Calculated properties

- MgZnO<sub>2</sub> (P-4m2, No. 115), (001) in-plane biaxial strain of +2%, no out-of-plane cell relaxation: r2SCAN mean nearest-neighbour (NN) spacing 1.995 Å, minimum first-shell distance around O 1.989 Å, maximum first-shell bond length around oxygen 2.007 Å